Simulation summary

Q: What does HSE06 give for tetragonal LiGaO2 (lithium metagallate) (I4_1/amd)?
A: The computed VBM–CBM gap is 5.30 eV.
In the lab, LiGaO2 (orthorhombic, Pna21) shows a band gap of 5.6 eV.

Task: estimate the HSE06 result for monoclinic Ag2HgSiTe3Se (Cm).
Answer: computed VBM–CBM gap 0.93 eV